Calculated properties

- monoclinic C4 Ca1 La1 in C2/m: r2SCAN ρ 3.81 g/cm^3, atomisation energy per atom 6.29 eV per atom, DOS at the Fermi level 0.18 per eV per atom
- tetragonal Ba1 K2 O4 Si1 in I4/mcm, compare: mixture: PBEsol against the same mixture energy above the competing phase assemblage at the GGA-PBEsol level 49 meV atom⁻¹
- cubic Mg1 Mn1 Zn4 in F-43m: r2SCAN E_f -0.12 eV per atom
- Li4Mn2P2S in P4/nmm: r2SCAN volume 16.1 A^3/atom